Calculations on a surface Al atom (bonded to 4 O and F, and to O of the adsorbate; 1.7 Å below the adsorbate-free surface's top heavy atom) beside intact adsorbed acetic acid on a-Al2O3 with F coverage of 7.2 nm⁻² (θ = 0.90 nm⁻²) with r2SCAN ΔSCF on r2SCAN+rVV10 geometries (remark: its lab check passed, but had no case like this; one small patch, and a learned potential made the glass; the surface is metastable, as it has a lower form; its calibration, in a metal, may not carry over) yield an Al 2p3/2 BE (vs. E_vac of the adsorbate-free surface, one-point calibration to experiment) of 81.89 eV.
With HSE06 ΔSCF on r2SCAN+rVV10 geometries, we obtain for a surface Al atom (bonded to 3 N, and to F of the adsorbate; 0.1 Å above the adsorbate-free surface's top heavy atom; Al-N 1.88 to 1.92 Å, Al-adsorbate F 1.68 Å; one of 2 alike) beside reacted SF6 (split into F3S (on N) and 3 × F (on Al)) on pristine AlN (10-10) facet (θ = 1.08 nm⁻²) (remark: its lab check passed, but had no case like this; its calibration, in a metal, may not carry over; other products may be lower) an Al 2p3/2 BE (vs. E_vac of the adsorbate-free surface, one-point calibration to experiment) of 78.29 eV.
With PBEsol ΔSCF on r2SCAN+rVV10 geometries, we obtain for a surface Al atom (bonded to 6 Ni and 4 Al, and to N of the adsorbate; 0.1 Å above the adsorbate-free surface's top heavy atom) beside intact adsorbed NH2 on pristine NiAl (110) facet (θ = 1.08 nm⁻²) (remark: its lab check passed, but had no case like this; its calibration, in a metal, may not carry over) an Al 2p3/2 core-electron binding energy (CEBE) from EF on a scale anchored to one measured line of 72.70 eV.
Calculations on a surface Al atom (bonded to 9 Al, and to P of the adsorbate; 0.2 Å above the adsorbate-free surface's top heavy atom) beside intact adsorbed PH3 on clean Al(111) surface (θ = 0.91 nm⁻²) with PBEsol ΔSCF on r2SCAN+rVV10 geometries (remark: its lab check passed, but had no case like this) yield an Al 2p3/2 core-electron binding energy (CEBE) from EF on a scale anchored to one measured line of 72.94 eV and an Al 2p3/2 core-level shift with respect to the substrate line of 0.30 eV.